Calculated properties

Al₆GaNP₆ (space group Cm, monoclinic), As(P) (site 5 of 6), substitution level 1/18; r²SCAN; lattice constant a 16.27 Å; lattice constant b 3.770 Å; lattice constant c 9.225 Å; mean distance from the doped site to its 4 nearest neighbours 2.418 Å; change in volume per atom 0.526 %
cubic Laves phase Co₂Ti, Cu(Co), substitution level 1/16; r²SCAN; density of states within about 0.4 eV of the Fermi level 1.310 states/eV per atom
CaAg2GaS4 (space group I-42m); PBEsol; density of states within about 0.4 eV of the Fermi level 0.230 states/eV per atom
S₂Sb₆Se₆Te (space group Cm, monoclinic); LDA (remark: doubtful: it includes the strain energy of another functional's geometry); formation energy -0.26 eV per atom
CaCu₃Ir₄O₁₂ (space group Im-3, cubic), Ga(Cu), substitution level 1/6; optB86b-vdW; density of states within about 0.4 eV of the Fermi level 0.580 states/eV per atom
Cd₄MgS₃SeTe (space group Pm, monoclinic); PBEsol; hole mass (harmonic mean over directions) 0.298 m_e; energy of mixing from MgCd4S3Se2 and MgCd4S3Te2 in the R3m structure 0.690 meV/atom
AgF₆Rb₂Sc (space group R-3, rhombohedral), Ti(Sc), substitution level 1/4; r²SCAN; lattice constant a 6.259 Å; lattice constant c 14.98 Å; mean distance from the doped site to its 6 nearest neighbours 1.975 Å; change in volume per atom -0.729 %
InSbO3 (space group R-3), sheet, 2 layers; r²SCAN; ionization potential 5.75 eV
Hf3Ni4Ge2Si2 (space group Immm); PET-OMat-S (machine-learned potential); volume 14.5 Å³ per atom
F₆K₂LiRh (space group Fm-3m, cubic); PBEsol; shear modulus (Hill average) 25.69 GPa; Young's modulus (Hill average) 66.41 GPa; elastic constant C11 82.05 GPa; elastic constant C12 38.95 GPa; elastic constant C44 28.90 GPa; Poisson's ratio (Hill average) 0.292
S₆Sr (space group C2/c, monoclinic); r²SCAN; density 2.463 g/cm³; mean distance to the nearest neighbour 2.172 Å; lattice constant a 10.08 Å; lattice constant b 8.811 Å; β of the conventional cell 111.5 °; mean distance from Sr to its 8 nearest neighbours 3.184 Å
ZnSnPSb (space group Cc); r2SCAN+SOC; mean electron effective mass 0.05 electron masses
ordered In₀.₅Ga₀.₅Se (space group Pmma, orthorhombic); HSE06+D3(BJ); computed widest gap near the Fermi level 1.467 eV; computed gap between filled and empty levels 1.467 eV
Pd₂Pt₅Sc (space group I4/mmm, tetragonal), V(Sc)×, 32-atom supercell, referenced to the pure elements; MACE-MPA-0 (machine-learned potential); formation energy 5.03 eV
MoSe₂Te₂W (space group Cm, monoclinic); MACE-MPA-0+D3(BJ) (machine-learned potential) (remark: without LO-TO splitting); highest zone-center phonon frequency 268 cm⁻¹
C₃Mo₄ (space group R3m, rhombohedral), (11-20) face, 4.5 Å thin film; LDA; density of states within about 0.2 eV of the Fermi level 0.593 states/eV per atom
CrRh₄, (110)-oriented slab, ≈13-Å-thick layer, film plane {210} in the underlying cubic frame, outermost Rh exchanged for Co; r²SCAN; density of states within about 0.2 eV of the Fermi level 0.957 states/eV per atom; spin polarisation near the Fermi level 20.29 %; largest spin moment on one atom 2.893 μB
MgSc₄Y₅ (space group P4/mmm, tetragonal), (110) face, 9.7 Å thin film; HSEsol; density of states within about 0.2 eV of the Fermi level 1.535 states/eV per atom
In₂Se₄Zn (space group P-42m, tetragonal); HSE06; hole mass (harmonic mean over directions) 0.356 m_e
NbRu₅ (space group Cmmm, orthorhombic), (100) face, 3.8 Å thin film; vdW-DF3-opt1; work function 4.63 eV
Cl₆Cs₂Ru (space group Fm-3m, cubic), (110) face, 14.3 Å thin film; PBEsol; net magnetic moment 0.22 μB per atom
rock-salt OZn, Na(Zn), substitution level 1/27; HSE06 (remark: doubtful); net spin moment of the cell 1 μB
wolframite-type O₄ScTa (space group P2/c, monoclinic); HSE06; lattice constant a 4.801 Å; lattice constant b 5.686 Å; lattice constant c 5.109 Å
GaIr₄MoRh₂ (space group P4/mmm, tetragonal); PET-MAD-S 1.6 (machine-learned potential); volume 14.1 Å³ per atom